DFT results

[r2SCAN] barium ytterbium niobate(211) surface (#225): surface energy σ = 1.3 J/m2
[HSE06] AgNdOS (#129) (remark: 4f levels left out): theoretical energy band gap = 2.2 eV